Q: What does PBEsol ΔSCF on r2SCAN+rVV10 geometries give for a surface Ge atom (bonded to S and 3 Ge; 2.1 Å below the surface's top heavy atom; one of 4 alike) of Ge(100)-(2×1):H,SH with one of each on every dimer and all SH along the same edge of the row (remark: its lab check passed, but had no case like this; a 3p hole stands in for the 3d one)?
A: The vacuum-referenced Ge 3d5/2 core-level binding energy calibrated against one experimental peak is 34.51 eV and the binding energy offset of the germanium 3d5/2 photoemission peak from the substrate's own peak is 0.33 eV.